We ran r2SCAN meta-GGA on an In atom (bonded to 4 O at 2.03 to 2.08 Å) in amorphous In-Ga-Zn-O (In:Ga:Zn = 4:1:1) (melt-quench model no. 1, without defects) (remark: such values missed their lab check, which had only other elements; a learned potential made the glass) and found that its indium-115 quadrupolar coupling C_Q is 127 MHz and its quadrupole asymmetry parameter η is 0.40.

We ran ωB97M-V//r²SCAN+rVV10 on HfCl4 adsorbed on amorphous InGaZnO4 with 6.9 OH per nm² (1.16 nm² cell) (remark: not checked against measurements; includes a rearrangement of the surface; one patch of a glass that a learned potential made; the adsorbed molecule has a nearly broken bond; the slab has a lower form) and found that its adsorption energy of the intact molecule, negative when bound is -3.44 eV.

When Mo_4 on Si(111) terminated with 1 ML CH3, counted as one CH3 per top Si atom (lowest-energy structure found, unreacted with the surface) is calculated with rev-vdW-DF2 (remark: the same calculation in r2SCAN+rVV10 missed its lab check; rests on an intact structure that is metastable against reacting with the surface), the ΔE per atom relative to bulk metal is 3.67 eV, the binding energy per atom relative to free atoms (positive = bound) is 3.08 eV and the energy required to break up into separate 2- and 2-atom clusters on the surface is 2.82 eV.

We ran DFT (PBEsol) on V on Ru's site at the prismatic ⟨a⟩ edge dislocation in Ru (space group P63/mmc, #194) (slip vector 1/3⟨11-20⟩, slip plane (1-100), dislocation line parallel to [0001], linear defect density 1 per 8.5 Å) (remark: the same calculation in r2SCAN missed its lab check in other metals) and found that its Eb to the dislocation, positive if attractive is 0.54 eV.